Simulation summary

Crystal	Symmetry	Functional	Result
CaNi2As2	I4/mmm	r2SCAN	phonon-limited resistivity at 300 K along the most conductive direction (r2SCAN) 17.34 μΩ-cm
LaPtSi	P-6m2	r2SCAN+rVV10	calculated density 9.03 g cm⁻³; signed distance to the hull of all other phases (positive above) 35 meV/atom; E_coh per atom 6.25 eV/atom; density of states at the Fermi energy 0.67 per eV per atom